GaAlN2 (Pmc21), Mg on Ga's site
functional: HSE06 hybrid DFT
remark: further charges may be stable
transition level ε(-/0) measured from the VBM: 0.53 eV
transition level ε(-/0) measured down from the CBM: 3.85 eV

Zn3BeSe4 (I-42m), Al atom occupying a Be lattice site
functional: r2SCAN with HSE06 band edges
transition level ε(0/+) measured from the VBM: 2.95 eV
transition level ε(0/+) measured down from the CBM: 0.03 eV

AgZnPS4 (Pna21), N on S's site, site 4a at 0.11 0.75 0.33
functional: HSE06 hybrid DFT
remark: further charges may be stable
transition level ε(0/+) measured from the VBM: 0.14 eV
transition level ε(0/+) measured down from the CBM: 3.26 eV
transition level ε(-/0) measured from the VBM: 0.68 eV
transition level ε(-/0) measured down from the CBM: 2.71 eV

SnB2O3F2 (P31m), Si on B's site
functional: HSE06 hybrid DFT
transition level ε(-/+) measured from the VBM: 4.50 eV
transition level ε(-/+) measured down from the CBM: 1.30 eV